DFT results

## P21/m MoTe2(001) on Fm-3m Cu(111), fit 3
r2SCAN+rVV10 results
work of separation: 1.14 J/m^2
shortest interfacial contact distance: 2.59 Å
contact potential difference Φ(film) − Φ(substrate): -0.319 eV